First-principles data

HSE gives a Co_Sn center in rutile SnO₂ in P4₂/mnm (charge +1, spin 1, about C2v symmetry, nucleus: Sn with 6 O at 2.05 to 2.11 Å, 3.7 Å from the atom with the most spin, mean of 4 alike) (remark: the ground state is unsure; the isotropic part lacks core polarization) an isotropic ¹¹⁹Sn hyperfine coupling a of -9.84 MHz and an axial ¹¹⁹Sn hyperfine coupling b (A∥ = a + 2b) of -0.23 MHz.

DD-PBE0 on HSE06 geometries gives Sn on C's site next to a vacancy of C in C in Fd-3m (charge +1, spin 1/2, about C2h symmetry, nucleus: Sn with 6 C at 2.09 to 2.10 Å, part of the defect, 2.09 Å from the atom with the most spin) (remark: the isotropic part lacks core polarization) an isotropic ¹¹⁹Sn hyperfine coupling a of 976 MHz and an axial ¹¹⁹Sn hyperfine coupling b (A∥ = a + 2b) of -17.4 MHz.

DD-PBE0 on HSE06 geometries gives the Li_Zn-Sn_Ga complex in ZnGaInO₄ in P2/m (Ga and Zn ordered in rows, charge +1, spin 1/2, about C1 symmetry, nucleus: Sn with 5 O at 1.96 to 2.08 Å, part of the defect, 4.14 Å from the atom with the most spin) (remark: the isotropic part lacks core polarization) an isotropic ¹¹⁹Sn hyperfine coupling a of 9.44 MHz and an axial ¹¹⁹Sn hyperfine coupling b (A∥ = a + 2b) of -0.42 MHz.

r²SCAN on HSE06 geometries gives the Sn_Ga-V_Ga complex in monoclinic Ga₂O₃ (charge 0, spin 1, on the Ga site with 4 O at a mean 1.84 Å and the Ga site with 4 O at a mean 1.84 Å, about C2h symmetry, nucleus: Sn with 6 O at 2.03 to 2.06 Å, part of the defect, 3.68 Å from the atom with the most spin) (remark: the isotropic part lacks core polarization) an isotropic ¹¹⁹Sn hyperfine coupling a of 6.72 MHz and an axial ¹¹⁹Sn hyperfine coupling b (A∥ = a + 2b) of -0.66 MHz.

r²SCAN on HSE06 geometries predicts that the Sn_In-V_P complex in InP (charge +1, spin 1/2, about Cs symmetry, nucleus: Sn with 3 P at 2.61 Å, part of the defect, 3.85 Å from the atom with the most spin) (remark: this charge is never the stable one; the isotropic part lacks core polarization) has an isotropic ¹¹⁹Sn hyperfine coupling a of -5554 MHz and an axial ¹¹⁹Sn hyperfine coupling b (A∥ = a + 2b) of -46.7 MHz.

r²SCAN on HSE06 geometries gives the Hf_Si-Sn_Si complex in alpha-quartz SiO₂ (charge -1, spin 1/2, about C1 symmetry, nucleus: Sn with 4 O at 1.99 to 2.06 Å, part of the defect and with the most spin) (remark: a lower, rearranged state exists; the isotropic part lacks core polarization) an isotropic ¹¹⁹Sn hyperfine coupling a of -15009 MHz and an axial ¹¹⁹Sn hyperfine coupling b (A∥ = a + 2b) of -216 MHz.